Calculated properties

Crystal; Symmetry; Functional; Result; experiment
Y2RuRhZn; Imm2; r2SCAN; atomic volume 19.7 Å3/atom; -
Na4FeO4; P-1; r2SCAN; Curie–Weiss temperature -36 K; -
CuRhCoTa; Pmmm; r2SCAN; "average volume of tantalum atoms by Bader partitioning 12.6 Å3; average volume of cobalt atoms by Bader partitioning 12.2 Å3; average volume of rhodium atoms by Bader partitioning 16.1 Å3; average volume of copper atoms by Bader partitioning 11.4 Å3"; -
PtFeSrO6; P312; r2SCAN; separation of the two highest valence bands in the VBM spin channel 0.01 eV; -
GaAuSr; P6_3/mmc; r2SCAN; "volume-normalised absorption cross-section of a small spherical particle in water over 400–700 nm 39 μm²/μm³; volume-normalised absorption cross-section of a small spherical particle in water over 700–1350 nm 8.6 μm²/μm³"; -
LiAl(NH2)4; P21/c; r²SCAN+rVV10; "elastic stiffness constant C44 14.0 GPa; elastic stiffness constant C55 13.5 GPa; elastic stiffness constant C66 11.7 GPa; elastic stiffness constant C15 1.0 GPa; elastic stiffness constant C25 1.3 GPa; elastic stiffness constant C35 -0.8 GPa"; -
GaSrNaP2; C2/m; HSE06; calculated E_gap 1.20 eV; -
ordered Rb0.5Na0.5SrBr3; R3; r²SCAN+rVV10; "average Rb Bader charge 0.85 e; average Na Bader charge 0.89 e; average Sr Bader charge 1.60 e; average Br Bader charge -0.82 e"; -
ZnRhFeNb; F-43m; r2SCAN; net magnetization 0.00 μ_B/atom; -
DyIr2B2; Fddd; r2SCAN; density of electronic states at εF 0.41 per eV per atom; -
Sc2S3; C2/m; r²SCAN with spin–orbit coupling; "valence-band split-off energy 0.098 eV; spin splitting of the valence band 0.00 meV; coefficient α of the SOC-induced valence-band spin splitting 0.00 eV Å; conduction-band spin splitting 0.00 meV; spin-splitting parameter α of the conduction band 0.00 eV Å"; -
La2Te3; Pnma; r²SCAN+rVV10; calculated minimum vertical band gap in the presence of SOC 0.22 eV; La2Te3 (I-43d): band gap = 1.4 eV